Calculated properties

Formula & Symmetry & System & Theory & Result \\
\hline
strontium hafnium tantalum oxide Sr2HfTaO6 & P4/mmm, No. 123 & - & DFT-PBE & density of states within about 0.2 eV of the Fermi level 0.237 states/eV per atom \\
ordered Ge1.5Si1.5N4 & Imm2, No. 44 & +2.25% shear strain between [001] and [010] & PBE+D3 & hole mass (harmonic mean over directions) 0.791 m_e \\